Task: estimate the DD-PBE0 on HSE06 geometries result for Ge on Zr's site next to Nb on Zr's site in monoclinic ZrO2 [P21/c] (charge -2, spin 1/2, about C1 symmetry, nucleus: Nb with 7 O at 2.00 to 2.28 Å, part of the defect and with the most spin) (remark: not checked against measurements).
Answer: ⁹³Nb quadrupolar coupling constant (CQ) -109 MHz